Simulation summary

| formula | symmetry | system | theory | remark | result |
|---|---|---|---|---|---|
| rock-salt MgO | - | interstitial Cl atom | r2SCAN with HSE06 band edges | a lower state may be missing; the guest may have taken a host atom's site; the host's gap may be too narrow; the carriers probably lie mostly on the host's atoms | transition level (+1/−1) above E$_v$ 4.56 eV; transition level (+1/−1) below E$_c$ 1.98 eV |
| YAG (Y$_3$Al$_5$O$_{12}$) | Ia$\bar{3}$d, No. 230 | Zr-on-Y substitution | HSE06 | less sure for a partly filled d or f shell; the host's gap may be too narrow; this method missed its lab check | donor level (+1/0) above E$_v$ 4.95 eV; donor ionization energy (+1/0) 1.35 eV |
| h-BN | P63/mmc | Ce on B's site | DD-RSH-CAM | less sure for a partly filled d or f shell; not checked against measurements | donor level (+1/0) above E$_v$ 2.69 eV; donor ionization energy (+1/0) 4.04 eV; acceptor ionization energy (0/−1) 5.74 eV; acceptor level (0/−1) below E$_c$ 0.99 eV; double acceptor level (−1/−2) above E$_v$ 6.34 eV; double acceptor level (−1/−2) below E$_c$ 0.39 eV |
| α-quartz SiO$_2$ | P3$_2$21, No. 154 | N-on-O substitution, net spin 1 μB at charge 0 and 0 μB at charge -1 | DD-r2SCAN | - | acceptor ionization energy (0/−1) 5.64 eV; acceptor level (0/−1) below E$_c$ 4.94 eV |
| alpha-Al$_2$O$_3$ | R$\bar{3}$c, No. 167 | Zr-on-Al substitution, in its lowest form at each charge | HSE06 | not checked against measurements | acceptor ionization energy (0/−1) 7.38 eV; pressure coefficient of ε(0/-1) − E$_V$ 16 meV/GPa; d(E$_C$ − E$_T$)/dp, 0/-1 level 35 meV/GPa |
| Ga1 In1 O4 Zn1 | P2/m, No. 10 | Os-on-Ga substitution, with its cations ordered, net spin 2 μB at charge +1 and 3 μB at charge 0 | HISS | this method missed its lab check | donor level (+1/0) above E$_v$ 3.23 eV; donor ionization energy (+1/0) 0.82 eV |
| polar orthorhombic HfO$_2$ | Pca2$_1$, No. 29 | defect pair of an interstitial H atom and an interstitial H atom, in its lowest form at each charge | DD-r2SCAN | the pair may not be bound; not checked against measurements | transition level (+2/0) above E$_v$ 4.22 eV; pressure coefficient of ε(+2/0) − E$_V$ 6 meV/GPa; d(E$_C$ − E$_T$)/dp, +2/0 level 6 meV/GPa |
| an adatom of Y on free-standing monolayer 2H-MoS2 | - | - | r2SCAN+rVV10+SOC | such values missed their lab check | double donor level (+2/+1) above E$_v$ 0.19 eV; double donor level (+2/+1) below E$_c$ 1.54 eV; position of the +2/+1 defect transition level relative to E$_{vac}$ -5.93 eV |